DFT results

With Stillinger-Weber (force field), we obtain for the (11-20) surface of CdZnSSe [#160] (10.0-Å-thick slab) a surface energy per unit area of 0.9 J/m^2.
With PBEsol, we obtain for the (110) surface of LiPd2Cu [#225] (8.5-Å-thick slab) (remark: doubtful: it includes the strain energy of another functional's geometry) a surface energy per unit area of 1.4 J/m^2.